Simulation summary

[PBEsol] ordered GeTe0.5Se0.5 (R3m), bismuth replacing tellurium (BiTe) (site 2 of 2), 1-in-8 replacement: a-axis lattice constant = 4.024 Å, lattice constant c = 40.74 Å, mean dopant–neighbour distance over the 6 closest atoms = 2.919 Å, volumetric strain based on volume per atom = -0.553 %
[PBEsol] lithium zinc nitride (F-43m), mercury replacing lithium (HgLi), 1-in-16 replacement: a-axis lattice constant = 4.926 Å, mean dopant–neighbour distance over the 4 closest atoms = 2.372 Å, volumetric strain based on volume per atom = 4.702 %